{"formula": "Si(111) surface with each topmost Si atom bonded to one H atom", "case": "etch step (*Si)SiF3 + HCl(g) → *SiH + SiClF3(g) (HCl breaking the last Si-Si back bond), cell area 1.15 nm²", "xc": "r²SCAN+rVV10", "remark": "its k-points omit Γ, so the gap may be too wide", "E_HOMO − E_vac of the slab before reaction [eV]": -5.49, "lowest unoccupied level of the slab relative to the vacuum level before reaction [eV]": -4.06, "position of the slab's highest occupied electronic level after the step and loss of any gaseous product (vacuum level set to zero) [eV]": -5.05}
{"formula": "amorphous SiO2 with an areal fluorine density of 4.1 atoms/nm²", "case": "etch step (*O)SiF3 + CF2(g) → SiF3-CF2-*O (CF2 inserting into the Si-O back bond; once the site has reacted with 1 HF), at a site with one Si that starts bonded to F at 1.56, F at 1.57, F at 1.57 and O at 1.61 Å, whose 1.61 Å bond breaks, 1.45 nm² cell", "xc": "r²SCAN+rVV10", "remark": "one edge is a state of the slab's back; one patch of a glass that a learned potential made; one site of one small amorphous model; the surface is metastable, as it has a lower form", "E_HOMO − E_vac of the slab before reaction [eV]": -8.87, "lowest unoccupied level of the slab relative to the vacuum level before reaction [eV]": -2.41}
{"formula": "a-Si3N4 with 4.3 NH2/nm² and 4.3 NH/nm²", "case": "etch step (*N)2(*NH)SiF + HF(g) → (*N)2SiF2 + *NH2 (HF breaking the Si-N back bond (to *NH)), Si center, neighbors before reaction F (1.61 Å), N (1.70 Å), N (1.78 Å) and N (1.82 Å), scission of the 1.70 Å bond, 1.16 nm² cell", "xc": "r²SCAN+rVV10", "remark": "one patch of a glass that a learned potential made; one site of one small amorphous model; the surface is metastable, as it has a lower form", "E_HOMO − E_vac of the slab before reaction [eV]": -4.75, "lowest unoccupied level of the slab relative to the vacuum level before reaction [eV]": -0.89}
{"formula": "hydroxylated monoclinic ZrO2 (-111) surface with 4.5 bridging OH/nm², after uptake of 6.0 HCl/nm²", "case": "1.33 nm² supercell", "xc": "HSE06//r²SCAN+rVV10", "remark": "a rebuilt layer, which a real surface needn't reach", "VBM position of the slab on the absolute vacuum scale [eV]": -8.38, "slab E_C relative to the vacuum level [eV]": -3.52}
{"formula": "OH-covered m-HfO2(001) with 7.6 nm⁻² bridge-bonded OH", "case": "1.05 nm² supercell", "xc": "r²SCAN+rVV10", "VBM position of the slab on the absolute vacuum scale [eV]": -7.09, "slab E_C relative to the vacuum level [eV]": -2.26}
{"formula": "(100) germanium with a 2×1 dimer reconstruction and every dimer atom singly H-terminated", "case": "etch step (*Ge)2(*GeH)GeH + H2(g) → (*Ge)2GeH2 + *GeH2 (H2 breaking the Ge-Ge dimer bond), cell area 1.28 nm²", "xc": "r²SCAN+rVV10", "remark": "its k-points omit Γ, so the gap may be too wide", "E_HOMO − E_vac of the slab before reaction [eV]": -4.92, "lowest unoccupied level of the slab relative to the vacuum level before reaction [eV]": -3.54}
{"formula": "bare amorphous InGaZnO4", "case": "etch step *InF + HF(g) → *InF-F + H (on 1 O) (HF splitting its H-F bond; once the site has reacted with 1 HF), at a site with one In that starts bonded to O at 1.98, O at 2.07, O at 2.15, O at 2.56 and F at 2.09 Å, 1.16 nm² cell", "xc": "r²SCAN+rVV10", "remark": "one patch of a glass that a learned potential made", "E_HOMO − E_vac of the slab before reaction [eV]": -6.80, "lowest unoccupied level of the slab relative to the vacuum level before reaction [eV]": -5.05, "outward dipole moment of the cell with the products adsorbed, relative to the unreacted surface [e Å]": -0.03}
{"formula": "a-Al2O3 (7.2 OH/nm²)", "case": "inhibitor layer of (dimethylamino)dimethyl(octyl)silane (bound by SiMe2(nOct)(NMe2) + H* → SiC10H23* + C2H7N), 0.9 molecules per nm² in a 1.11 nm² surface cell", "xc": "r²SCAN+rVV10", "remark": "one patch of a glass that a learned potential made; the slab has a lower form", "highest occupied Kohn-Sham eigenvalue of the slab, measured from the vacuum level [eV]": -6.53, "lowest unoccupied eigenvalue of the slab, aligned to the vacuum level [eV]": -2.11}